| Formula | Space group | Theory | Mass density [g/cm3] | Mean distance to the closest neighbouring atom [Å] | Lattice parameter a [Å] | Lattice constant c [Å] | avg. NN distance at the Pb site (6 neighbors) [Å] |
|---|---|---|---|---|---|---|---|
| Pb₃CdSeTe₃ | P4/mmm | DFT-PBEsol | 8.094 | 3.117 | 6.235 | 6.311 | 3.130 |